Simulation summary

HSE06 hybrid DFT run on Sr3CaRuN4 (P1) (remark: doubtful: the cell and its end members may not have kept one structure) finished: mixing enthalpy with respect to P-1 Ca4RuN4 and P-1 Sr4RuN4 = 6.775 meV/atom